First-principles data

| crystal | space group | case | functional | remark | highest optical phonon frequency at Γ [1/cm] |
|---|---|---|---|---|---|
| rhombohedral In<sub>2</sub>Se | R-3m | on the lattice of In2S | r2SCAN meta-GGA | without LO-TO splitting | 160 |
| tetragonal Sc<sub>3</sub>Ru<sub>2</sub>Al | P4/mmm | - | HSE06 hybrid DFT | without LO-TO splitting | 346 |
| tetragonal Y<sub>2</sub>VPO<sub>8</sub> | I-4m2 | - | DFT (PBEsol) | without LO-TO splitting | 1011 |
| tetragonal NiCuAl<sub>2</sub> | P4/mmm | - | r2SCAN meta-GGA | without LO-TO splitting | 356 |
| tetragonal Ta<sub>7</sub>Pt | I4/mmm | -1.5% uniaxial strain along [100], other dimensions held | EAM (force field) | without LO-TO splitting | 164 |
| monoclinic TeSe<sub>2</sub> | C2 | - | r2SCAN+D3(BJ) | without LO-TO splitting | 198 |
| trigonal Ba<sub>3</sub>HfZrTiO<sub>9</sub> | P3m1 | -1% biaxial strain in the (0001) plane | DFT (PBEsol) | without LO-TO splitting | 803 |
| triclinic ordered Sn<sub>0.25</sub>Ge<sub>0.75</sub>O | P1 | - | rVV10 | without LO-TO splitting | 533 |
| AlB2-type MgB<sub>2</sub> | P6/mmm | +4.5% shear strain between [1-100] and [11-20] | WC | without LO-TO splitting | 679 |
| rhombohedral Hg<sub>2</sub>Zn<sub>4</sub>S<sub>5</sub>Se | R3m | +2% biaxial strain in the (0001) plane, other dimensions held | r2SCAN meta-GGA | without LO-TO splitting | 323 |
| monoclinic Ba<sub>3</sub>Zn<sub>2</sub>Sb<sub>4</sub> | C2/m | - | HSE06 hybrid DFT | without LO-TO splitting | 186 |
| hexagonal SnS | P6<sub>3</sub>mc | - | r2SCAN+rVV10 | without LO-TO splitting | 293 |